{"formula": "trigonal GaIn5As6", "sg": "No. 156", "xc": "PET-MAD-S 1.6 (machine-learned potential)", "mean lattice thermal conductivity at 300 K [W/(m K)]": 15.64, "lattice thermal conductivity across the c axis at 300 K [W/(m K)]": 16.08, "lattice thermal conductivity along the c axis at 300 K [W/(m K)]": 14.76, "mean lattice thermal conductivity at 300 K with a single isotope of each element [W/(m K)]": 15.68}
{"formula": "tetragonal Pt7Co", "sg": "No. 139", "xc": "EAM (force field)", "volume [Å³ per atom]": 14.5}
{"formula": "cubic Zn3Hf", "sg": "No. 221", "xc": "PET-OMAD-S (machine-learned potential)", "formation energy [eV per atom]": -0.19}
{"formula": "trigonal Ga2YGe2", "sg": "No. 164", "case": "same cell size and shape as YAl2Ge2", "xc": "HSE06", "density of states within about 0.2 eV of the Fermi level [states/eV per atom]": 0.284}
{"formula": "Y4RuCo", "sg": "I422", "case": "on the lattice of Sc4RuCo", "xc": "LDA", "density of states within about 0.2 eV of the Fermi level [states/eV per atom]": 1.108}
{"formula": "α-O", "sg": "No. 12", "case": "at a pressure of 6 GPa", "xc": "r²SCAN+D3(BJ)", "net magnetic moment [μB per atom]": 1.00}
{"formula": "InAl3P3As", "sg": "Amm2", "xc": "PBEsol", "lowest optical phonon at the zone centre (negative if imaginary) [cm⁻¹]": 53.01, "mean lattice thermal conductivity at 300 K [W/(m K)]": 24.39, "mean lattice thermal conductivity at 300 K with a single isotope of each element [W/(m K)]": 24.43}
{"formula": "La2CuAsS5", "sg": "Ima2", "xc": "PBEsol", "static dielectric constant": 35.2}
{"formula": "trigonal Al3NPAs", "sg": "No. 156", "case": "uniaxial strain ∥ [1-100]: +2%", "xc": "CAM-B3LYP", "calculated band gap [eV]": 2.87}
{"formula": "Sb2Ti4O11", "sg": "C2/m", "xc": "PBEsol", "volume [Å³ per atom]": 12.0}
{"formula": "triclinic Al2Cd2ZnSe6", "sg": "No. 1", "xc": "r2SCAN", "volume [Å³ per atom]": 26.5}
{"formula": "rhombohedral BaNa4Sb2", "sg": "No. 166", "xc": "HSE06", "formation energy [eV per atom]": -0.71}
{"formula": "orthorhombic OsMgO4", "sg": "No. 30", "xc": "MACE-MPA-0 (machine-learned potential)", "volume [Å³ per atom]": 11.0}
{"formula": "orthorhombic PdRb2F3Cl", "sg": "No. 38", "xc": "WC", "remark": "doubtful", "hole mass (harmonic mean over directions) [m_e]": 2.231}
{"formula": "CrB-type NiB", "case": "uniaxial strain ∥ [010]: -3%", "xc": "r2SCAN", "remark": "without LO-TO splitting", "highest zone-center phonon frequency [cm⁻¹]": 808}
{"formula": "HfTiGe2Si2", "sg": "C2", "xc": "r2SCAN", "density [g/cm³]": 7.449, "mean distance to the nearest neighbour [Å]": 2.624, "lattice constant a [Å]": 5.026, "lattice constant b [Å]": 8.606, "lattice constant c [Å]": 5.073, "β of the conventional cell [°]": 119.6}
{"formula": "rhombohedral ordered In0.5GaAl0.5O3", "sg": "No. 148", "case": "+0.75% equibiaxial strain in (0001)", "xc": "r2SCAN", "lattice constant a [Å]": 5.201, "lattice constant c [Å]": 13.58, "density [g/cm³]": 5.907, "mean distance to the nearest neighbour [Å]": 1.937, "shortest distance from In to its first shell of neighbours [Å]": 2.172, "longest distance from In to its first shell of neighbours [Å]": 2.172}
{"formula": "triclinic BiInCs2IBr5", "sg": "No. 1", "xc": "HSE06", "calculated smallest direct gap [eV]": 1.150}
{"formula": "rhombohedral GaBAs2", "sg": "No. 160", "case": "at a pressure of 2.5 GPa", "xc": "PBEsol on HSE06 bands + spin-orbit coupling", "electron mobility at 300 K (mean over directions) [cm²/(V s)]": 316.0, "electron mobility at 300 K (in the basal plane) [cm²/(V s)]": 310.7, "electron mobility at 300 K (along c) [cm²/(V s)]": 326.7, "hole mobility at 300 K (mean over directions) [cm²/(V s)]": 1134, "hole mobility at 300 K (in the basal plane) [cm²/(V s)]": 1450, "hole mobility at 300 K (along c) [cm²/(V s)]": 501.1}
{"formula": "Ga5PAsSb3", "sg": "R3m", "xc": "PET-OMAD-S (machine-learned potential)", "remark": "without LO-TO splitting", "highest zone-center phonon frequency [cm⁻¹]": 339}
{"formula": "tetragonal ZnLiKS2", "sg": "No. 119", "xc": "PBE0", "calculated smallest direct gap [eV]": 4.419}
{"formula": "hexagonal Al3MnTiHf2", "sg": "No. 183", "case": "uniaxial strain ∥ [11-20]: -1%", "xc": "r²SCAN+rVV10", "remark": "doubtful", "net magnetic moment [μB per atom]": 0.31}
{"formula": "Y2GeS", "sg": "R-3m", "xc": "HSEsol", "remark": "without LO-TO splitting", "highest zone-center phonon frequency [cm⁻¹]": 251}
{"formula": "orthorhombic ordered KCuSe0.75S0.25", "sg": "No. 44", "xc": "PET-MAD-S 1.6 (machine-learned potential)", "transverse speed of sound in a polycrystal [km/s]": 2.517, "elastic Debye temperature [K]": 289.4}
{"formula": "orthorhombic CoTi3", "sg": "No. 71", "xc": "PET-OMat-S (machine-learned potential)", "formation energy [eV per atom]": -0.21}
{"formula": "tetragonal ZnBAlS4", "sg": "No. 82", "xc": "PBEsol", "hole mass (harmonic mean over directions) [m_e]": 1.093, "shear modulus (Hill average) [GPa]": 33.26, "Young's modulus (Hill average) [GPa]": 85.33, "elastic constant C11 [GPa]": 98.68, "elastic constant C12 [GPa]": 35.28}
{"formula": "rhombohedral InSbTe3", "sg": "No. 160", "case": "under +3% shear between [1-100] and [0001]", "xc": "r²SCAN+D3(BJ)", "energy relative to the unstrained cell [meV/atom]": 0.465, "shear stress [GPa]": 0.149}
{"formula": "CoPtCu", "sg": "P4/nmm", "xc": "PBEsol+SOC", "net magnetic moment [μB per atom]": 0.65}
{"formula": "tetragonal CuZrSi2", "sg": "No. 129", "xc": "r2SCAN", "density of states within about 0.2 eV of the Fermi level [states/eV per atom]": 0.388}
{"formula": "ScTiP2", "sg": "R-3m", "case": "at 20 GPa", "xc": "LDA", "density of states within about 0.2 eV of the Fermi level [states/eV per atom]": 0.451, "mean Fermi velocity [10⁵ m/s]": 4.813}
{"formula": "tetragonal ZnYCa", "sg": "No. 107", "xc": "PBEsol", "elastic constant C13 [GPa]": 25.17, "elastic constant C33 [GPa]": 59.24, "elastic constant C44 [GPa]": 25.65, "Drude plasma energy (mean over directions) [eV]": 2.595, "Drude plasma energy (in the basal plane) [eV]": 2.760, "Drude plasma energy (along c) [eV]": 2.228}
{"formula": "hexagonal ordered BaAgAs0.5P0.5", "sg": "No. 187", "xc": "PBEsol", "volume [Å³ per atom]": 25.9}